Computed values

hydroxylated anatase TiO2(001) surface (4.7 terminal OH/nm²), Cl atom (bonded to 2 F, and to O of the surface) of intact adsorbed ClF3, areal coverage of 0.78 per square nanometer / r²SCAN on r²SCAN+rVV10 geometries (remark: the real surface's full reconstruction is left out; partly dissociated, with a bond stretched by over 18%) / Bader effective charge of chlorine in the ground state 1.13 e
non-crystalline HfO2 layer over a non-crystalline Al2O3 underlayer, Hf atom (bonded to 6 O at 1.99 to 2.22 Å; 2.4 Å from the defect's centre; 1.7 Å into the amorphous HfO2 from the interface) at an O vacancy (charge +2; 0.1 Å into the amorphous Al2O3 from the interface) in a stack / HSE06 ΔSCF (remark: atoms' shifts narrowly missed their lab check; one small model of the interface; includes a wider rearrangement of the stack; atoms move off their sites; a lower structure may be missing; the frozen core made Hf's shifts 21% too large in test molecules) / Hf 4f core-level shift (CLS) referenced to the same atom in the defect-free cell 0.37 eV
GaN, manganese–phosphorus complex (Mn_Ga–P_N), charge +2, spin 1, about C3v symmetry, nucleus: Ga with 3 N at 1.92 Å and 1 P at 2.27 Å, 3.7 Å from the atom with the most spin, mean of 3 alike / PBEsol on HSE06 geometries (remark: the isotropic part lacks core polarization) / ⁶⁹Ga isotropic hyperfine coupling 9.97 MHz / ⁶⁹Ga anisotropic hyperfine parameter b (A∥ = a + 2b) 3.43 MHz
a single Sb adatom on Zr(0001) / DFT-PBEsol / adatom–Zr bond length (shortest) at the most stable site 2.85 Å / had at the global-minimum site (zero at the clean surface's outermost atom) 1.97 Å / absolute Hirshfeld spin moment of the adatom at its most stable site 0.00 Bohr magnetons
TiCpCl3 adsorbed on Si/Ti-terminated C54-TiSi2(131) (axes a < b < c) / optB88-vdW//rev-vdW-DF2 (remark: the same calculation in rev-vdW-DF2 missed its lab check; some starts fell apart, so it may be short-lived) / E_ads (negative if bound) -2.86 eV / formation energy (reference phases: Ti(s), CH4(g), HCl(g), H2(g)) -1.96 eV
α-cristobalite SiO2(101) surface with 4.9 single silanol groups per nm², band of the bend of OH bonded to Si (mixed with the rock of CH3 bonded to C; the higher in wavenumber of 2 such; one mode per cell) at the reacting site after the step O-HfCl3* + tBuOH → O-HfCl2(OtBu)* + HCl (earlier: HfCl4 binds at O-H and loses Cl as HCl), cell area 1.6 nm² / DFT-PBEsol (remark: not checked against measurements; the product may have lower forms; rough, from few k-points) / IR band intensity per simulation cell (sum over both field directions parallel to the surface) 33 km/mol
a bilayer of PtSSe (Se-Pt-S from the bottom) on GaS in AbbA BaC stacking, sites lettered from the bottom, anions in capitals, strained to a common lattice / r²SCAN+rVV10 (remark: not checked against measurements) / vertical separation between the closest atomic planes of neighboring layers 3.236 Å / electrostatic potential difference (vacuum above minus vacuum below) -793.5 mV / wavenumber of the rigid-layer shear mode 14.6 1/cm / interlayer breathing mode frequency in the rigid-layer approximation 28.2 1/cm / net electron gain of the top layer from the bottom layer 1.69 ×10¹² cm⁻²
WS2 [P63/mmc], 2H polytype, in shear on (0001) along [2-1-10], other stresses relaxed / r²SCAN+rVV10 / frequency of the softest non-translational phonon mode in a small supercell under 6.1% shear strain (negative values denote imaginary modes) 0.48 THz